r2SCAN+rVV10 with HSE06 band edges run on polar orthorhombic hafnia-structured hafnium oxide (110) with a copper(001) overlayer finished: n-type Schottky barrier = 2.69 eV
r2SCAN+rVV10 run on scandium digermanide (021)/bismuth scandate (010) interface finished: d_min (film–substrate) = 1.87 Å
r2SCAN run on Mo in place of Ti at the interface of TiC(111) on 4H-SiC(000-1), 3.05×10¹⁴ per cm² (remark: an idealized interface; this method failed its lab check on Si and Ge) finished: energy change on moving the impurity from the main interface site to the Ti site in the first atomic layer of TiC = 0.82 eV, energy relative to the main interface site (Ti site, third atomic layer of TiC) = 0.00 eV, relative energy (Ti site in bulk-like TiC vs. main interface site) = -0.10 eV
r2SCAN run on Zr3La in contact with amorphous silica (remark: a learned potential made the glass) finished: eWF = 3.294 eV, metal work function after separation from the dielectric = 2.644 eV, rigid work of separation = 2.295 J m-2
r2SCAN+rVV10 run on Pnma YF3(010) on Immm CsO(011) finished: W_sep = 0.18 J m-2, d_min (film–substrate) = 3.23 Å, interface dipole Δ = 0.27 eV
r2SCAN+rVV10 run on P-3m1 Ta2C(01-11) on Pm-3m SrTiO3(110) (remark: this method failed a lab check: work of separation) finished: W_sep = 2.20 J m-2
r2SCAN+rVV10 run on Ag(111) on TiO2(101) (rutile structure) finished: interface spacing = 2.17 Å
r2SCAN run on largely disordered Y3Nb on amorphous Al2O3 (remark: a learned potential made the glass; this method failed its lab check) finished: eWF = 3.466 eV